crystal, symmetry, method, remark, E − E(P1̄) [meV atom⁻¹]
NCl, Fm-3m, LDA, doubtful: it includes the strain energy of another functional's geometry, 2063